cubic Tc₃Re in #223, (321) facet by PBEsol => surface energy per unit area 3.2 J/m2